Simulation summary

When tetragonal La4Au2N in I4/mmm is calculated with r2SCAN, the electrons per atom (filled shells, N 2p) is 3.9 and the band centre from the Fermi level (filled shells, N 2p) is -2.93 eV.
When hexagonal HfZrGe in P-62m is calculated with r2SCAN, the electrons per atom (filled shells, Hf 5d) is 3.1, the band centre from the Fermi level (filled shells, Hf 5d) is -1.80 eV, the electrons per atom (filled shells, Zr 4d) is 3.1, the band centre from the Fermi level (filled shells, Zr 4d) is -1.48 eV, the electrons per atom (filled shells, Ge 4s) is 1.3 and the band centre from the Fermi level (filled shells, Ge 4s) is -8.96 eV.
We ran r2SCAN+rVV10 on tetragonal K2Sc2Bi2S in I4/mmm and found that its electrons per atom (filled shells, K 3p) is 6.0, its band centre from the Fermi level (filled shells, K 3p) is -14.88 eV, its electrons per atom (filled shells, Sc 3d) is 1.7, its band centre from the Fermi level (filled shells, Sc 3d) is -2.57 eV, its electrons per atom (filled shells, Bi 6s) is 1.8 and its band centre from the Fermi level (filled shells, Bi 6s) is -10.28 eV.
We ran r2SCAN+rVV10 on monoclinic Cs2US2F2 in C2/m and found that its electrons per atom (filled shells, S 3p) is 4.8, its band centre from the valence band top (filled shells, S 3p) is -2.36 eV, its electrons per atom (filled shells, F 2p) is 5.5 and its band centre from the valence band top (filled shells, F 2p) is -5.89 eV.
We ran r2SCAN on Rb2AcReN4 in Pmn21 and found that its electrons per atom (filled shells, Rb 4p) is 5.9, its band centre from the valence band top (filled shells, Rb 4p) is -11.07 eV, its electrons per atom (filled shells, Ac 6d) is 1.4, its band centre from the valence band top (filled shells, Ac 6d) is -2.35 eV, its electrons per atom (filled shells, Ac 5f) is 0.4 and its band centre from the valence band top (filled shells, Ac 5f) is -1.92 eV.
When tetragonal SrNi2Fe2O7 in I4/mmm is calculated with r2SCAN+U, the electrons per atom (filled shells, Ni 3d) is 8.1, the band centre from the Fermi level (filled shells, Ni 3d) is -3.33 eV, the electrons per atom (filled shells, Fe 3d) is 5.6, the band centre from the Fermi level (filled shells, Fe 3d) is -6.06 eV, the electrons per atom (filled shells, O 2p) is 5.1 and the band centre from the Fermi level (filled shells, O 2p) is -3.21 eV.
When monoclinic Tl2SnCl2F4 in C2/m is calculated with r2SCAN+rVV10, the electrons per atom (filled shells, Sn 5p) is 0.8, the band centre from the valence band top (filled shells, Sn 5p) is -4.26 eV, the electrons per atom (filled shells, Cl 3p) is 5.4, the band centre from the valence band top (filled shells, Cl 3p) is -1.86 eV, the electrons per atom (filled shells, F 2p) is 5.6 and the band centre from the valence band top (filled shells, F 2p) is -3.08 eV.
When tetragonal MoPd3 in I4/mmm is calculated with r2SCAN, the electrons per atom (filled shells, Mo 4d) is 5.1, the band centre from the Fermi level (filled shells, Mo 4d) is -2.80 eV, the electrons per atom (filled shells, Pd 4d) is 9.2 and the band centre from the Fermi level (filled shells, Pd 4d) is -3.55 eV.
We ran r2SCAN+rVV10 on orthorhombic RbCuPu2Se4 in Cmcm and found that its electrons per atom (filled shells, Rb 4p) is 6.0, its band centre from the valence band top (filled shells, Rb 4p) is -11.19 eV, its electrons per atom (filled shells, Cu 3d) is 9.7, its band centre from the valence band top (filled shells, Cu 3d) is -2.25 eV, its electrons per atom (filled shells, Pu 6d) is 2.1 and its electrons per atom (filled shells, Pu 5f) is 5.3.
When monoclinic RbCuRhCl6 in C2 is calculated with r2SCAN+U+rVV10, the electrons per atom (filled shells, Cl 3p) is 5.4 and the band centre from the valence band top (filled shells, Cl 3p) is -2.64 eV.
When La6Rh2Ir in P21/c is calculated with r2SCAN, the electrons per atom (filled shells, La 5d) is 2.1, the band centre from the Fermi level (filled shells, La 5d) is -1.86 eV, the electrons per atom (filled shells, La 4f) is 0.2, the band centre from the Fermi level (filled shells, La 4f) is -2.08 eV, the electrons per atom (filled shells, Rh 4d) is 8.3 and the band centre from the Fermi level (filled shells, Rh 4d) is -2.52 eV.
We ran r2SCAN on orthorhombic La2Ni2Ge in Immm and found that its electrons per atom (filled shells, Ge 4s) is 1.4, its band centre from the Fermi level (filled shells, Ge 4s) is -8.77 eV, its electrons per atom (filled shells, Ge 4p) is 3.0 and its band centre from the Fermi level (filled shells, Ge 4p) is -2.63 eV.